Calculated properties

1. tetragonal YUSe$_{5}$ [#105]: DFT-r2SCAN highest magnetic moment on any atom 1.92 Bohr magnetons, volume magnetization μ$_{0M}$ 0.13 T, unsigned degree of spin polarisation at E$_{F}$ 47 %, energy by which FM order is favored over the best competing order 58 meV per magnetic atom